r²SCAN run on NiVF₅ (space group C2/c, monoclinic) finished: net magnetization = 0.6 μ_B/atom
GGA-PBE run on ZrVCo (space group Amm2, orthorhombic) finished: net magnetization = 0.0 μ_B/atom